Mg2AgInS4 (Fmm2) / GW (G₀W₀@r2SCAN) / onset energy of strong light absorption (abs. coeff. 10/μm): 4.167 eV / power reflection coefficient at 589 nm: 14.35 % / optical constant n at 589 nm: 2.219 / extinction coefficient at 589 nm: 0.000 / optical constant n at 193 nm: 2.360 / extinction coefficient at 193 nm: 1.099
SnGe3 (C2, monoclinic) / PET-MAD-S 1.6 (machine-learned potential) / volume per atom: 25.9 Å³ per atom
La5As4Sb (Immm) / BEEF-vdW / electronic density of states near the Fermi level (within about 0.4 eV): 0.169 states/eV per atom
Au4ScCa(101) surface (P4/mmm, tetragonal), film thickness 13.3 Å / HSE06 / electronic density of states near the Fermi level (within about 0.2 eV): 0.407 states/eV per atom
HgCd3Se3Te (P3m1, trigonal), neutral Se on the Te site, 32-atom simulation cell / B3LYP / calculated largest eigenvalue gap in the neighborhood of the Fermi level: 0.797 eV / calculated E_gap (HOMO-LUMO): 0.797 eV
La2NBi(100) surface (P4/nmm, tetragonal), film thickness 7.2 Å / r2SCAN / mean NN distance: 2.586 Å / distance between the top and bottom atomic planes of the slab: 4.881 Å / shortest interatomic distance: 2.156 Å
NbHf3CN2(010) surface (Imm2, orthorhombic), film thickness 4.5 Å / vdW-DF-cx / electronic density of states near the Fermi level (within about 0.2 eV): 0.437 states/eV per atom
ZrBi2CaO6 (R3, rhombohedral), neutral O self-interstitial, 30-atom simulation cell / LDA / calculated largest eigenvalue gap in the neighborhood of the Fermi level: 2.768 eV / calculated E_gap (HOMO-LUMO): 2.768 eV
GaNbZr(100) surface (I4/mmm, tetragonal), film thickness 5.7 Å / PBEsol / surface energy per unit area: 2.37 J/m²
Ga4InP5(100) surface (I-4m2, tetragonal), film thickness 3.9 Å / HSE06 / surface energy per unit area: 0.62 J/m²
Zr2N2O(100) surface (I4/mmm, tetragonal), film thickness 10.0 Å / HSE06 / ionization potential (IP): 5.26 eV
Pb3S2Br2 (C2/m, monoclinic) / MACE-MPA-0 (machine-learned potential) / formation energy: -0.78 eV per atom